{"compound": "Mg6CrWN8", "space_group": "Cm, no. 8", "method": "B3PW91", "calculated band gap [eV]": 3.09}
{"compound": "RuIrO4", "space_group": "I41md", "method": "SevenNet-0 (machine-learned potential)", "elastic stiffness c44 [GPa]": 54.80, "Poisson's ratio νH in the Hill approximation": 0.386, "polycrystalline longitudinal sound velocity [km s⁻¹]": 5.907, "polycrystalline transverse sound velocity [km s⁻¹]": 2.546, "Debye temperature (elastic) [K]": 386.4}